DFT results

[PBEsol ΔSCF on HSE06 geometries] HfO2 on SiO2 (both amorphous), Hf atom (bonded to 5 O at 1.94 to 2.12 Å; 3.2 Å from the defect's centre; 1.4 Å into the amorphous HfO2 from the interface) at an O vacancy with added 2 H (charge +4; 0.3 Å into the amorphous HfO2 from the interface) in a stack (remark: atoms' shifts narrowly missed their lab check; one small model of the interface; includes a wider rearrangement of the stack; an unsure alignment; the passivant doesn't stay bonded at the defect; the frozen core made Hf's shifts 21% too large in test molecules): core-level Hf 4f binding-energy shift (relative to the mean line inside the amorphous HfO2 without the defect) = 1.13 eV, initial-state part of the Hf 4f shift (relative to the mean line inside the amorphous HfO2 without the defect) = 1.02 eV, final-state (screening) part of the Hf 4f shift (relative to the mean line inside the amorphous HfO2 without the defect) = 0.11 eV